La2AuAl6Si4 in R-3m by r2SCAN meta-GGA => mean Bader charge (La) 1.44 e, mean Bader charge (Au) -3.94 e, mean Bader charge (Al) 1.82 e, mean Bader charge (Si) -2.46 e
Y2Ir2Zn3 in C2/m by r2SCAN meta-GGA => mean Bader charge (Y) 1.68 e, mean Bader charge (Ir) -1.65 e, mean Bader charge (Zn) -0.01 e
Ba2Mg2Ga in C2/c by r2SCAN meta-GGA => mean Bader charge (Ba) 0.98 e, mean Bader charge (Mg) 0.33 e, mean Bader charge (Ga) -2.62 e
Y5P4Se in C2/m by r2SCAN meta-GGA => mean Bader charge (Y) 1.84 e, mean Bader charge (P) -1.93 e, mean Bader charge (Se) -1.47 e
CrMnFeGe in F-43m by r2SCAN meta-GGA => mean Bader charge (Cr) 0.47 e, mean Bader charge (Mn) 0.33 e, mean Bader charge (Fe) -0.19 e, mean Bader charge (Ge) -0.62 e
La4PdC in C2/c by r2SCAN meta-GGA => mean Bader charge (La) 0.96 e, mean Bader charge (Pd) -1.85 e, mean Bader charge (C) -1.98 e
C15H11NO3 in P-1 by r2SCAN+rVV10 => mean Bader charge (C) 0.24 e, mean Bader charge (H) 0.13 e, mean Bader charge (O) -1.24 e, mean Bader charge (N) -1.28 e
AuGaAl in F-43m by r2SCAN meta-GGA => mean Bader charge (Au) -2.35 e, mean Bader charge (Ga) 0.47 e, mean Bader charge (Al) 1.87 e
Sr3US6 in R-3c by r2SCAN+rVV10 => mean Bader charge (Sr) 1.56 e, mean Bader charge (U) 2.15 e, mean Bader charge (S) -1.14 e
Ac2PH2I in P-3m1 by r2SCAN meta-GGA => mean Bader charge (Ac) 1.94 e, mean Bader charge (P) -1.77 e, mean Bader charge (H) -0.69 e, mean Bader charge (I) -0.74 e
CeNiAl in P-62m by r2SCAN meta-GGA => mean Bader charge (Ce) 1.17 e, mean Bader charge (Ni) -1.75 e, mean Bader charge (Al) 0.58 e
Sr4Pd2Bi5 in P2/m by r2SCAN+rVV10 => mean Bader charge (Sr) 1.39 e, mean Bader charge (Pd) -0.92 e, mean Bader charge (Bi) -0.75 e